## low-density non-crystalline InGaZnO4 (mass density 5.24 g/cm³), O atom (bonded to 2 Ga and 1 Zn; 2.58 Å from the defect) at an O vacancy (charge +2; the missing O was bonded to 1 Ga and 2 Zn; nearest metals Zn at 1.9 Å, Zn at 2.0 Å, Ga at 2.2 Å, Zn at 3.3 Å and Ga at 3.5 Å)
r²SCAN results
remark: not checked against measurements; a learned potential made the glass; without the cell's charged background, about 0.2 eV higher per unit of positive charge; with the core hole its sign may differ
O 1s XPS binding energy shift (initial-state approximation) referenced to the mean of all O sites in the defect-free film: -0.36 eV
initial-state O 1s core-level binding energy shift relative to the same atom in the defect-free structure: 0.18 eV